In2AsSb [P-4m2] by SCAN → formation energy from the elements -0.24 eV per atom
YBi2O4Cl [P4/mmm] by PBE → lowest optical phonon frequency at Γ (imaginary shown as negative) 52.50 cm⁻¹, ⟨ε_∞⟩ 5.495, orientationally averaged refractive index in the long-wavelength limit 2.344
SiGe11 [P3m1] by PET-MAD-S 1.6 (machine-learned potential) → bulk modulus K 63 GPa
Sc2AlBi3 [P-6m2], lattice fixed to that of Sc2AlSb3 by PBEsol → DOS within ~0.2 eV of E_F 0.316 states/eV per atom
BiI3 (bismuth triiodide) [P-3], (0001)-plane biaxial strain: +2.4% by LDA → average electron effective mass 0.55 m₀
Cs4NBr [P-43m] by revPBE (remark: without LO-TO splitting) → maximum zone-center phonon frequency (no LO-TO splitting) 226 cm⁻¹
Al6P5As [P3m1], P = 3 GPa by LDA (VWN) → calculated band gap 1.11 eV
RuCuAl [F-43m] by vdW-DF2 → lowest optical phonon frequency at Γ (imaginary shown as negative) 180.9 cm⁻¹